At the DFT (LDA) level, MoReS2Se2 (P3m1) shows a density of states within about 0.4 eV of the Fermi energy of 0.421 states/eV per atom.

According to PW91, Ti (#166) has a density of states within about 0.4 eV of the Fermi energy of 1.416 states/eV per atom.

At the DFT-r2SCAN level, TaNbC2 (P-6) (at 10 GPa) shows a density of states within about 0.4 eV of the Fermi energy of 0.448 states/eV per atom.

According to DFT-r2SCAN, Sc4Mn7Al (#164) (uniaxial strain ε = -3% along [11-20]) has a density of states within about 0.4 eV of the Fermi energy of 1.007 states/eV per atom, an E(ε) − E(0) of 6.111 meV/atom and a σ (uniaxial, tension positive) of -4.533 GPa.